Calculated properties

near-surface C migration away from the bulk at stepped Rh(211), from the preferred subsurface site in the top 2.15 Å to the preferred adsorption site, at 1.4 C atoms per nm² by r2SCAN+rVV10 on rescaled rev-vdW-DF2 geometries (remark: the same calculation in rev-vdW-DF2 missed its lab check; the slab may have a lower magnetic state) → zero-point-exclusive overall barrier height 0.79 eV